{"compound": "Bi on Se's site in free-standing monolayer 2H-WSe2", "method": "DFT-HSE06", "remark": "such values missed their lab check", "(+1/0) thermodynamic transition level above the valence band edge [eV]": -0.09, "donor ionization energy (+1/0) [eV]": 2.16, "(+1/0) transition level referenced to vacuum [eV]": -5.56, "acceptor ionization energy (0/−1) [eV]": 0.79, "(0/−1) thermodynamic transition level below the conduction band edge [eV]": 1.28, "(0/-1) transition level referenced to vacuum [eV]": -4.68}
{"compound": "isolated neutral O–Ti diatomic system", "system": "lowest-energy electronic solution found, vs. two non-interacting atoms", "method": "scalar-relativistic PBE0", "remark": "not checked against measurements", "interaction energy at a separation of 0.4 Å [eV]": 787.0, "interaction energy at a separation of 0.45 Å [eV]": 581.6, "interaction energy at a separation of 0.5 Å [eV]": 427.4, "interaction energy at a separation of 0.6 Å [eV]": 227.1, "interaction energy at a separation of 0.7 Å [eV]": 121.0, "interaction energy at a separation of 0.8 Å [eV]": 64.72}
{"compound": "amorphous In-Ga-Zn oxide (In:Ga:Zn = 1:1:4)", "system": "O atom (bonded to 1 In and 3 Zn; 2.61 Å from the defect) at interstitial H (charge -1; as a hydroxyl; nearest metals Zn at 2.2 Å, Zn at 2.4 Å, Zn at 2.4 Å, Ga at 2.6 Å and In at 2.9 Å)", "method": "LAK on r²SCAN geometries", "remark": "such values missed their lab check; a learned potential made the glass; it may ionize in a larger cell; metals trap two of the electrons, and in HSE06 such forms are almost never as stable as charge +1", "¹⁷O quadrupolar coupling constant C_Q [MHz]": -1.54}
{"compound": "reaction SiCH3* → CH3* + Si* on Si-terminated IrSi(011) (axes b < a < c)", "method": "harmonic transition-state theory on optB88-vdW//rev-vdW-DF2", "remark": "the same calculation in rev-vdW-DF2 missed its lab check on barriers", "log10 of the forward rate constant in s⁻¹ at 200 °C": 0.2, "log10 of the forward rate constant in s⁻¹ at 300 °C": 2.3, "log10 of the forward rate constant in s⁻¹ at 400 °C": 3.8, "log10 of the site-normalized backward rate constant in s⁻¹ at unit coverages, 300 °C": 1.5}
{"compound": "α-cristobalite SiO2(101) with 4.9 single silanols per nm²", "system": "reaction W(CO)6 → W(CO)5* + CO (neutral ligand's displacement), 1.63 nm² cell", "method": "r²SCAN+rVV10", "ΔE_ZPE of the intrinsic activation barrier (adsorbed state → TS) [eV]": -0.04, "difference in zero-point energy between the transition state and the separated reactants [eV]": -0.02, "zero-point energy correction to the adsorption energy before reaction [eV]": 0.02, "zero-point vibrational contribution to the energy of reaction, from isolated reactants to isolated products [eV]": -0.05}
{"compound": "Os", "space_group": "P63/mmc", "system": "I_1 stacking fault on (0001), biaxially compressed by 2% in the plane", "method": "DFT-r2SCAN", "remark": "rough", "excess volume per unit fault area, ΔV/A [angstrom]": 0.03}
{"compound": "HfZrO4", "space_group": "Pc", "system": "point defect Pt_Hf, overall spin moment 1 μB when the defect charge is -5, 0 μB when it is -6", "method": "DFT-r2SCAN", "remark": "it has rearranged away from the named sites; one charge is never the lowest (negative U); an unsure charge correction; such barriers missed their lab check, and real ones can be far lower", "E_b,n (classical, CC diagram, q = -5 before capture) [eV]": 0.00, "Marcus activation energy for electron capture by the defect in charge state -5 [eV]": 0.00}
{"compound": "the aqueous cleavage of the Sn-O bond of Sn(OH)3-OZn(OH)(H2O)2 (a cluster model of an oxide of In, Ga, Zn or Sn, such as IGZO or ITO) by H3PO4", "system": "3 further explicit waters, etchant at 1 mol/L, a path on which the metal first binds the new group", "method": "r²SCAN-D4/SMD//B3LYP-D4", "remark": "this method missed its lab check; in ωB97M-V/SMD it lies below a neighboring minimum, so is no barrier from that side; includes the metal's uptake of water; the metal may hold too few waters; forms with a further bridge, which can be much lower, were left out", "ΔG‡(TS2, H transfer) measured from the separated reactants at 25 °C [kJ/mol]": -126.6}
{"compound": "a shorted capacitor of tetragonal (P4mm) PbTiO3 (001) between Pd(001) electrodes", "system": "16 cation planes thick, ending in TiO2 below and PbO above, fcc Pd strained to fit the film, abrupt single-domain model, polarized away from the top interface, at the interface that the polarization points toward", "method": "r²SCAN+rVV10", "remark": "not checked against measurements", "N_contacts/A for O(film)–Pd(electrode) [per nm²]": 13.3, "shortest O(film)–Pd(electrode) distance [angstrom]": 2.23, "mean contact distance between the film's oxygen and the electrode's palladium atoms [angstrom]": 2.23, "N_contacts/A for Ti(film)–Pd(electrode) [per nm²]": 26.6, "shortest Ti(film)–Pd(electrode) distance [angstrom]": 2.82, "mean contact distance between the film's titanium and the electrode's palladium atoms [angstrom]": 2.82}
{"compound": "aqueous conversion of [B(O2)(OH)3]²⁻ (tetrahedral, singlet, ligand bound by 1 O) to [BO2(HO2)]²⁻ (trigonal planar, singlet, ligand bound by 1 O, protonated at O)", "system": "balanced by liquid water; ligand, in any protonation state: peroxide", "method": "ωB97M-V/SMD//B3LYP-D4 with no outer waters", "remark": "not checked against measurements", "standard free energy change ΔG° at 25 °C [kJ/mol]": 8.2}
{"compound": "amorphous Ga-Zn-O (Ga:Zn = 1:2) containing one interstitial O2 molecule", "system": "located by a void, where at net charge 0 it sits as triplet molecular O2, one O free of metal bonds and the other forming a 2.48 Å Zn–O bond, electron chemical potential at the CBM, gaseous O2 as reference state", "method": "DFT-HSE06", "remark": "a learned potential made the glass; not checked against measurements, and a related check on crystals missed; without dispersion; one site in one model; includes a lasting rearrangement of the glass", "formation energy in charge state 0 [eV]": 0.33, "formation energy in charge state -2 [eV]": -1.08}
{"compound": "attack of H2SO4(aq) that breaks the Si–N bond of Si(NHSiH3)2F-NHSiH3 (a cluster representing silicon nitride)", "system": "microsolvated by 3 additional H2O, c(preassociated etchant) = 1 mol/L, associative path", "method": "ωB97M-V/C-PCM//B3LYP-D4", "remark": "this method missed its lab check; another path, with a much lower barrier, may be taken instead; ωB97M-V's Si-N barriers are far below those from measured etch rates", "Gibbs free energy of activation ΔG‡ at 25 °C for the greatest climb from the reactants or any previously reached minimum [kJ/mol]": 24.6, "log10(k_Eyring/s⁻¹) per bond at 25 °C with 1 mol/L pre-associated etchant": 8.5}